Computed values

Crystal  Symmetry  Case  Theory  Result
HfSH₂  No. 160  -  r2SCAN+SOC  E_form -1.0 eV atom⁻¹
Mg2Cd2SSe3  P3m1  +2% biaxial strain in the (11-20) plane, other dimensions held  PET-MAD-S 1.6+D3(BJ) (machine-learned potential)  elastic strain energy 7.520 meV per atom; mean in-plane stress σ∥ (positive = tensile) 2.191 GPa